First-principles data

Magnéli phase V7O13
functional: DFT (r2SCAN)
maximum local magnetic moment: 1.21 μB
μ0M: 0.53 T
energy of the lowest non-ferromagnetic order relative to the ferromagnetic state: 10 meV per magnetic atom

CaFe2P2 [I4/mmm, no. 139]
functional: DFT (r2SCAN)
maximum local magnetic moment: 2.21 μB
μ0M: 0.00 T
absolute value of the spin polarization at EF: 0.00 %
energy of the lowest non-ferromagnetic order relative to the ferromagnetic state: -62 meV per magnetic atom